DFT results

crystal & symmetry & system & method & result & observed \\
\hline
TaCr2 & I41/amd, No. 141 & - & DFT (r2SCAN) & unit-cell parameter a 4.865 angstrom; c-axis lattice parameter 6.891 angstrom; crystallographic density Dx 11.61 g/cc; mean NN distance 2.572 angstrom; mean nearest-neighbour (NN) distance of tantalum for a coordination number of 16 2.886 angstrom & TaCr2 (phase not stated): density = 11.23 g/cm³ (X-ray density) \\
InAlAsSb & P3m1, No. 156 & Mg(In) defect (next to 1 As and 3 Sb), substituted fraction x = 1/8 & DFT (r2SCAN) & unit-cell parameter a 4.286 angstrom; c-axis lattice parameter 14.36 angstrom; mean dopant–neighbour distance over the 4 closest atoms 2.694 angstrom; ΔV/V (per-atom volumes) -0.891 % & - \\